{"compound": "Sn2Ca6NCl(111)", "space_group": "Fm-3m, no. 225", "method": "r²SCAN", "surface energy σ [J/m²]": 0.6}
{"compound": "Ir2Sm5O12", "space_group": "I4_1/a, no. 88", "method": "r²SCAN", "remark": "4f moments left out", "net magnetic moment μ [μB/atom]": 0.2}
{"compound": "Gd3ZnO", "space_group": "Pm-3m", "system": "(111) surface", "method": "r²SCAN", "surface energy σ [J/m²]": 1.0}
{"compound": "LiCuTe", "space_group": "F-43m", "system": "(111) surface", "method": "r²SCAN", "surface energy σ [J/m²]": 0.2}
{"compound": "IrTe3(100)", "space_group": "P2_1/c, no. 14", "method": "r²SCAN+rVV10", "E_vac − E_F [eV]": 5.2}
{"compound": "NaSrMg", "space_group": "P3m1", "method": "r²SCAN, quasi-harmonic to first order", "r²SCAN orientation-averaged coefficient of linear thermal expansion at 300 K [×10⁻⁶ K⁻¹]": 28.3, "r2SCAN Grüneisen parameter γ at 300 K": 1.20, "(∂P/∂T)_V at 300 K (r2SCAN) [MPa/K]": 1.35}
{"compound": "Mg3MoO6", "space_group": "R-3", "method": "r²SCAN", "shear modulus of elasticity [GPa]": 72, "E [GPa]": 185}
{"compound": "PdNa6Ge2S8", "space_group": "P-1, no. 2", "method": "rev-vdW-DF2", "E_form [eV/atom]": -0.9}
{"compound": "Al2BeTe4", "space_group": "Amm2, no. 38", "method": "r²SCAN+rVV10", "volume per atom [A^3/atom]": 30}
{"compound": "Er3Ru4Al12", "space_group": "P63/mmc", "method": "r²SCAN", "E_form [eV/atom]": -0.7}
{"compound": "NH4Al6(C3H6ON5)F20·H2O", "space_group": "P1", "method": "r²SCAN+rVV10", "bulk elastic modulus [GPa]": 37}
{"compound": "ZnIn2Ga2As4Te", "space_group": "Cm", "system": "(510) surface", "method": "r²SCAN+rVV10", "surface energy σ [J/m²]": 0.7}